Task: estimate the RPBE at r2SCAN's lattice result for the O–Ti complex (O$_{\mathrm{C}}$–Ti$_{\mathrm{Si}}$) in 4H-silicon carbide (4H polytype, charge -1, Cs symmetry).
Answer: mean O–Si distance (defect O to 2 Si neighbours) 1.700 angstrom